With LAK on r2SCAN geometries, we obtain for an O atom (neighbours Ga at 1.87 Å (which has 4 O), Zn at 2.07 Å (2 O), In at 2.16 Å (5 O), Zn at 2.17 Å (4 O); 3.56 Å from the defect) at an O vacancy holding one H (charge -1; as H on metal; the missing O was bonded to 1 Ga and 2 Zn; nearest metals Zn at 1.9 Å, Ga at 2.0 Å, Zn at 2.1 Å, Ga at 2.6 Å and Zn at 2.9 Å) in amorphous InGaZnO4 (remark: such values missed their lab check; a learned potential made the glass; metals trap two of the electrons, and in HSE06 such forms are almost never as stable as charge +1; includes a lasting rearrangement of the glass) a ¹⁷O quadrupole coupling constant (C_Q) of 3.19 MHz and an asymmetry ηQ of the quadrupole coupling tensor of 0.55.